Co2Ge2La (I4/mmm) | DFT (PBE) | V/N: 17 Å³ per atom
HfPt2Sr (Amm2) | PET-OMAD-S (machine-learned potential) | V/N: 21 Å³ per atom
AlFe2Mn (I4/mmm), +1% equibiaxial strain in (100) | PET-OMat-S (machine-learned potential) | V/N: 12 Å³ per atom
tetragonal lithium indate, +1.5% equibiaxial strain in (001) | DFT (PBEsol) | V/N: 11 Å³ per atom
AlAsGaP3 (P3m1) | PET-OMat-S (machine-learned potential) | V/N: 22 Å³ per atom
Cs2Au2I3Cl3 (Fmm2), +1.2% uniaxial strain along [001] | PET-OMAD-S+D3(BJ) (machine-learned potential) | V/N: 32 Å³ per atom
Pb4SSeTe2 (P2/m) | MACE-MPA-0 (machine-learned potential) | V/N: 32 Å³ per atom
GaInP2 (Pmn21) | PET-OMat-S (machine-learned potential) | V/N: 23 Å³ per atom
C4TaTi5 (P3m1) | DFT (PBE) | V/N: 13 Å³ per atom
GeO8Si3 (C2) | SevenNet-l3i5+D3(BJ) (machine-learned potential) | V/N: 14 Å³ per atom
InGaPSb (Pmm2), -0.8% biaxial strain in the (001) plane | CHGNet 0.3.0 (machine-learned potential) (remark: doubtful: it relaxed to a cell whose proportions differ from the given one's by over 8%) | V/N: 27 Å³ per atom
Ga10Pt2ScY (Pmmm) | optB88-vdW | V/N: 19 Å³ per atom